Calculations on Ga2AlAsTe2S (space group Cm) with DFT-r2SCAN (remark: doubtful) yield a mean electron effective mass of 0.28 electron masses.
With DFT-PBEsol, we obtain for the (111) surface plane of cubic Mg2C (dimagnesium carbide) (space group Fm-3m, cubic) (d_slab = 9.4 Å) an ionization potential of 3.00 eV.